Simulation summary

BF/Ir(211) was studied in rev-vdW-DF2, where its smallest bond length between B of the adsorbate and Ir of the surface equals 2.25 Å and its B–F bond distance in the adsorbate equals 1.34 Å.